We ran HSE06+BSE on monoclinic Al2Cu2SeS3 (space group Pm) and found that its binding energy of the first direct exciton is 0.617 eV, its E_opt (first bright exciton) is 3.659 eV and its index of refraction n at a wavelength of 589 nm accounting for electron-hole attraction is 2.318. We ran HSE06+BSE on TiSi3O8 (space group C2/m) and found that its binding energy of the first direct exciton is 0.777 eV and its index of refraction n at a wavelength of 589 nm accounting for electron-hole attraction is 2.057. When rhombohedral HfLa2MgO6 (space group R-3) is calculated with HSE06+BSE (remark: doubtful), the binding energy of the first direct exciton is 0.669 eV, the E_opt (first bright exciton) is 5.774 eV and the index of refraction n at a wavelength of 589 nm accounting for electron-hole attraction is 2.126. When NaYAs2O7 (space group C2) is calculated with HSE06+BSE, the binding energy of the first direct exciton is 1.190 eV, the E_opt (first bright exciton) is 4.711 eV and the index of refraction n at a wavelength of 589 nm accounting for electron-hole attraction is 1.806. When SnGe2SiS8 (space group P-4) is calculated with HSE06+BSE, the binding energy of the first direct exciton is 0.461 eV, the E_opt (first bright exciton) is 3.162 eV and the index of refraction n at a wavelength of 589 nm accounting for electron-hole attraction is 2.560. When rhombohedral W2BaK2O8 (space group R-3m) is calculated with G0W0+BSE, the binding energy of the first direct exciton is 2.068 eV, the E_opt (first bright exciton) is 5.015 eV and the index of refraction n at a wavelength of 589 nm accounting for electron-hole attraction is 1.771. When monoclinic Nb2MgO6 (space group C2/m) (cell parameters taken from MgV2O6) is calculated with HSE06+BSE, the binding energy of the first direct exciton is 1.725 eV, the E_opt (first bright exciton) is 4.018 eV and the index of refraction n at a wavelength of 589 nm accounting for electron-hole attraction is 2.013. When bronze-phase TiO2 (+1% uniaxial strain parallel to [010]) is calculated with HSE06+BSE, the binding energy of the first direct exciton is 0.529 eV, the E_opt (first bright exciton) is 4.004 eV and the index of refraction n at a wavelength of 589 nm accounting for electron-hole attraction is 2.460. In experiments on unstrained TiO2 (phase not stated), the refractive index is 2.9 (at 488 nm, 298 K). In experiments on unstrained TiO2 (rutile, P42/mnm), the exciton binding energy is 6 meV. We ran HSE06+BSE on vacancy-ordered double perovskite HfCs2Br6 (space group Fm-3m) (initial symmetry I4/m) and found that its binding energy of the first direct exciton is 1.426 eV, its E_opt (first bright exciton) is 3.400 eV and its index of refraction n at a wavelength of 589 nm accounting for electron-hole attraction is 2.049. We ran G0W0+BSE on trigonal AlScN2 (space group P3m1) (under an applied pressure of 5 GPa) and found that its binding energy of the first direct exciton is 0.393 eV, its E_opt (first bright exciton) is 4.514 eV and its index of refraction n at a wavelength of 589 nm accounting for electron-hole attraction is 2.351. When trigonal TlScGeF6 (space group P312) is calculated with HSE06+BSE, the binding energy of the first direct exciton is 1.465 eV, the E_opt (first bright exciton) is 4.193 eV and the index of refraction n at a wavelength of 589 nm accounting for electron-hole attraction is 1.824. When CdPbF6 (space group R-3) (on the lattice of MgPbF6) is calculated with G0W0+BSE, the binding energy of the first direct exciton is 1.176 eV and the index of refraction n at a wavelength of 589 nm accounting for electron-hole attraction is 1.607. We ran HSE06+BSE on rock-salt NaF (space group Fm-3m) and found that its binding energy of the first direct exciton is 1.814 eV, its E_opt (first bright exciton) is 6.821 eV and its index of refraction n at a wavelength of 589 nm accounting for electron-hole attraction is 1.416. When it is measured, the exciton binding energy is 0.8 eV (tightly bound (Frenkel) exciton) and the refractive index is 1.325 (NaCl structure, at 589 nm, 298 K). We ran HSE06+BSE on K2HfF4BrCl (space group Cm) (at 6 GPa) and found that its binding energy of the first direct exciton is 1.807 eV, its E_opt (first bright exciton) is 4.967 eV and its index of refraction n at a wavelength of 589 nm accounting for electron-hole attraction is 1.798. We ran G0W0+BSE on orthorhombic TaBa2RbO5 (space group Immm) and found that its binding energy of the first direct exciton is 0.825 eV, its E_opt (first bright exciton) is 4.671 eV and its index of refraction n at a wavelength of 589 nm accounting for electron-hole attraction is 2.070. We ran HSE06+BSE on rhombohedral CaSrS2O8 (space group R-3) and found that its binding energy of the first direct exciton is 1.041 eV and its index of refraction n at a wavelength of 589 nm accounting for electron-hole attraction is 1.707.